First-principles data

We ran r²SCAN on CmHSe (P-6m2) and found that its nearest neighbours (Cm–H) is 2.27 Å and its nearest neighbours (Cm–Se) is 3.02 Å.